{"formula": "Ba2Ti3O8", "sg": "C2/m", "xc": "DFT-HSE06", "calculated band gap E_g [eV]": 4.32}
{"formula": "sodium antimonite", "sg": "Cc", "xc": "DD-r2SCANH with spin-orbit coupling", "calculated band gap E_g [eV]": 3.59}